First-principles data

Ti₃Se₄ [P6₃/m, no. 176], Ti-site Re (Re_{Ti}), 1 in every 12 substituted; rev-vdW-DF2 (remark: doubtful: it includes the strain energy of another functional's geometry); ΔE_sub: 3.13 eV
MgCd₄S₅(11-20) surface [R3m, no. 160], film 4.1 angstroms in thickness; HSE06 hybrid DFT; specific surface energy: 0.36 J m⁻²
NbRu₂Cu [P4/mmm, no. 123], Ru-site Au (Au_{Ru}), 1 in every 16 substituted; HSE06 hybrid DFT; ΔE_sub: -0.11 eV
In₂Au₂Sn [P-3m1, no. 164]; HSE06 hybrid DFT (remark: doubtful: it includes the strain energy of another functional's geometry); E_form: -0.13 eV per atom
MnAlTe₄ [P2/m, no. 10], sheet, 1 ML; rev-vdW-DF2+SOC; work function φ: 5.29 eV
HfZrNbS₆ [P312, no. 149], sheet, number of layers: 4; r2SCAN meta-GGA; work function φ: 5.47 eV
Cu₂SnBr₆, sheet; GGA-PBEsol; IP: 5.83 eV
LuH₂O₂Cl(010) surface [P2₁/m, no. 11], film 5.2 angstroms in thickness; r2SCAN meta-GGA; IP: 7.58 eV
rock-salt YSb [Fm-3m]; GGA-PBEsol; G_H: 38.57 GPa; Young's modulus (Voigt–Reuss–Hill average): 96.77 GPa; C11: 163.4 GPa; C12: 16.81 GPa; C44: 24.34 GPa; Voigt-Reuss-Hill Poisson ratio ν_VRH: 0.254
La₂Ti₂O₇(110) surface [C2/m, no. 12], film 5.8 angstroms in thickness; r2SCAN meta-GGA; specific surface energy: 0.90 J m⁻²
SrCa₃Ge₂O₈ [Amm2, no. 38]; WC (remark: doubtful: it includes the strain energy of another functional's geometry); E_form: -2.60 eV per atom
LaCuO₃ [P2₁/c, no. 14], neutral La vacancy (V_{La}), 40 atoms/cell; r2SCANh (remark: doubtful); calculated width of the largest electronic gap close to E_F: 0.861 eV
Mg3ZnO4 [Cm], (010) surface, 6.6 Å film; r2SCAN meta-GGA; calculated band gap E_g: 3.07 eV
Zn₃Se₂Te [P3m1, no. 156], neutral O interstitial (Oᵢ), 48-atom cell, chemical potentials of the pure elements; rev-vdW-DF2 (remark: doubtful: it includes the strain energy of another functional's geometry); formation energy E_f: -0.48 eV
HgZn₂O₃(010) surface [Fdd2, no. 43], film 5.1 angstroms in thickness; GGA-PBEsol; CBM depth below vacuum: 4.14 eV
CsRbLi2SiO4 [P-1]; GGA-PBEsol; E_form: -2.28 eV per atom
Nb₄SnC₂P [P-6m2, no. 187], Sn-site In (In_{Sn}), 1 in every 4 substituted; GGA-PBEsol; ΔE_sub: 0.06 eV
GdPt₂In(10-10) surface [P6₃/mmc, no. 194], film 11.8 angstroms in thickness; HISS; work function φ: 3.70 eV
Nb₈NiPt₃ [I4mm, no. 107]; r2SCAN meta-GGA; volume: 16.8 Å³ per atom
Ga₅P₃As₂ [Imm2, no. 44], neutral Ga vacancy (V_{Ga}) (next to 3 As and 1 P), 50 atoms/cell; DD-r2SCANH (remark: doubtful); total magnetic moment per cell: 1 μB
CaRh₃GaGe [P-6m2, no. 187], neutral Ga on the Ge site (Ga_{Ge}), 36 atoms/cell; HSE06 hybrid DFT; DOS within ~0.4 eV of E_F: 0.357 states/eV per atom
ZnFePO₅ [P-1, no. 2]; TASK; maximum site-projected spin moment: 4.232 μB
LaH₂I [P-3m1, no. 164], sheet, 1 ML; rVV10 (remark: doubtful: two programs disagree under rVV10); harmonic mean of the directional hole effective masses: 1.563 m_e
NiAs-type BaO [P63/mmc], (11-20) surface, 3.7 Å film; HSE06 hybrid DFT; average nearest-neighbor distance ⟨d_NN⟩: 2.524 Å; distance between the top and bottom atomic planes of the slab: 1.972 Å; minimum nearest-neighbour distance: 2.524 Å
Pt₃TeS₂Se₃ [P3m1, no. 156], neutral Se vacancy (V_{Se}) (site 3 of 3), 36-atom cell, chemical potentials of the pure elements; r2SCAN meta-GGA (remark: doubtful: it includes the strain energy of another functional's geometry); formation energy E_f: 1.79 eV
Ga2B4As3Sb3 [P3m1], neutral As vacancy (next to 1 B), 36-atom cell; r2SCANh (remark: doubtful); calculated width of the largest electronic gap close to E_F: 0.289 eV; calculated energy separation between the highest filled and lowest empty states: 0.289 eV; total magnetic moment per cell: 1 μB
ZrNbGa [I4/mmm, no. 139], Ga-site Al (Al_{Ga}), 1 in every 10 substituted; BEEF-vdW; DOS within ~0.4 eV of E_F: 0.803 states/eV per atom
Sn3Ge2Si7 [Cm], Al substituting for Sn (next to 3 Si and 1 Sn), 16.7% Al; HSE06 hybrid DFT; DOS within ~0.4 eV of E_F: 0.083 states/eV per atom
ZnSbN [Cm, no. 8], Zn-site In (In_{Zn}) (site 2 of 2), 1 in every 10 substituted; rVV10; unit-cell parameter a: 8.000 Å; unit cell dimension b: 3.478 Å; lattice parameter c: 11.00 Å; average nearest-neighbor distance at the 7-coordinate dopant site: 3.028 Å; change in cell volume per atom: 4.199 %
Fe₂TiO₅ [C2/c, no. 15], Ti-site vanadium, 1 in every 4 substituted; TM (remark: doubtful: it includes the strain energy of another functional's geometry); ΔE_sub: 2.07 eV
Cu₂Sb₂S₅ [C2/m, no. 12], sheet, 1 ML; r2SCAN+D3(BJ)-ATM+SOC; work function φ: 5.96 eV
BaMg₂Si₂(100) surface [I4/mmm, no. 139], film 13.8 angstroms in thickness; MVS; DOS within ~0.2 eV of E_F: 0.162 states/eV per atom